Simulation summary

| Formula | Space group | System | Functional | Remark | Result | lab value |
|---|---|---|---|---|---|---|
| Ag1 Ni2 Zr2 | #127 | - | DFT (PBEsol) | - | electronic DOS in a window of about ±0.2 eV centered on the Fermi energy 0.746 states/eV per atom; Hill shear modulus 55.64 GPa; Hill-averaged Young's modulus 148.5 GPa; elastic modulus C11 219.2 GPa; elastic modulus C12 105.8 GPa; elastic modulus C13 126.0 GPa | - |
| C15 TiCr₂ | - | Be at the Cr position (Be_Cr), on 1 of 16 sublattice sites | BEEF-vdW | doubtful: it includes the strain energy of another functional's geometry | ΔE_sub 0.58 eV | - |
| Ba2GaSnP | P-1 | neutral Ba vacancy (3-fold site), 30-atom cell | HSE06 hybrid DFT | doubtful: the moment doesn't fit the electron count, so bands are partly filled on this k-mesh | computed largest gap near E_F 0.332 eV; computed energy separation between the highest filled and lowest empty states 0.000 eV; total spin moment per cell 1 Bohr magnetons; largest local spin magnetic moment μ_spin 0.229 Bohr magnetons | - |
| YScCO | C2/m | - | SevenNet-0 (machine-learned potential) | - | volume per atom 15.6 A^3/atom | - |
| Al1 As3 Ga2 In3 Sb3 | #157 | - | r2SCAN meta-GGA | - | bulk elastic modulus 56 GPa | - |
| (110) C1 Hf1 Si1 Zr1 surface | #123 | 12.5 Å thick film | HSE06 hybrid DFT | doubtful: it includes the strain energy of another functional's geometry | specific surface energy 0.97 J/m2 | - |
| Ga1 Ni3 Te2 | #194 | - | v2-sregTM | - | electronic DOS in a window of about ±0.4 eV centered on the Fermi energy 0.598 states/eV per atom | - |
| (001) Cu4 Ni4 Pd1 surface | #139 | 7.1 Å thick film | optPBE-vdW | doubtful: it includes the strain energy of another functional's geometry | specific surface energy 1.85 J/m2 | - |
| (100) Al2 Ga1 In1 O6 surface | #15 | 8.0 Å thick film | HSE06 hybrid DFT | - | computed minimum vertical band gap 3.808 eV | - |
| gallium arsenide (GaAs) | #136 | (100)-oriented surface, 10.4 Å thick film | CHGNet 0.3.0 (machine-learned potential) | - | specific surface energy 0.14 J/m2 | GaAs (F-43m): surface energy 0.76 J/m² ((110) face, fracture surface energy) |
| Ga1 Ge1 Ir2 Sr2 | #99 | Zn at the Ge position (Zn_Ge), on 1 of 4 sublattice sites | HSE06 hybrid DFT | - | ΔE_sub 1.04 eV | - |
| scheelite-type zirconium germanate | - | Mn at the Ge position (Mn_Ge), on 1 of 4 sublattice sites | vdW-DF-cx | - | total spin moment per cell 3 Bohr magnetons; largest local spin magnetic moment μ_spin 2.525 Bohr magnetons | - |
| (100) Ru1 Se4 W2 surface | #2 | 13.1 Å thick film | DFT (PBEsol) | - | computed E_gap 0.51 eV | - |
| InGa3N2As2 | Pm | neutral In-on-As antisite (next to 3 Ga and 1 In), 32-atom cell | DFT (PBEsol) | - | electronic DOS in a window of about ±0.4 eV centered on the Fermi energy 0.168 states/eV per atom | - |
| beta-strontium orthosilicate | - | Mg at the Si position (Mg_Si), on 1 of 4 sublattice sites | HSE06 hybrid DFT | - | ΔE_sub 7.69 eV | - |
| Al2 Cd1 Te4 | #111 | neutral Al monovacancy (V_Al), 28 atoms/cell | r2SCAN meta-GGA | - | avg. 1NN radial relaxation around the defect (+ outward, − inward) -0.367 Å; largest displacement of a host atom 0.874 Å | - |
| Ag4Cu | P4/nmm | (100) surface, 4.3 Å film | PET-MAD-S 1.6 (machine-learned potential) | doubtful: the cell's symmetry or starting geometry may have kept it from a lower structure | specific surface energy 1.21 J/m2 | - |
| Mo1 S2 Te6 W3 | #25 | Sb at the W position (Sb_W) (site 3 of 3), on 1 of 6 sublattice sites | optB88-vdW | doubtful: it includes the strain energy of another functional's geometry | ΔE_sub 2.37 eV | - |
| Cs2IrClBr5 | I4mm | (100) surface, 3.7 Å film | r²SCAN+D3(BJ)-ATM | - | magnetization M 0.11 μB/atom | - |
| Sr2CuGe2 | - | (010) film, about 9 Å thick (on the ordered crystal's own axes), with La for the outermost Sr | HSE06 hybrid DFT | - | computed E_gap 0.00 eV | - |
| GaAlS3 | R32 | Se substituting for S (site 1 of 2), 1 in 24 | r2SCAN meta-GGA | - | computed largest gap near E_F 1.678 eV; computed energy separation between the highest filled and lowest empty states 1.678 eV | - |
| Mo2 Re1 S9 Te1 W2 | #8 | - | HSEsol | - | largest local spin magnetic moment μ_spin 0.702 Bohr magnetons | - |
| MgPtPdAl | F-43m | - | DFT (PBEsol) | - | bulk elastic modulus 154 GPa | - |
| palladium sulfide (PdS) | #131 | (101)-oriented surface, 9.1 Å thick film | DFT-LDA | doubtful: it includes the strain energy of another functional's geometry | specific surface energy 0.86 J/m2 | - |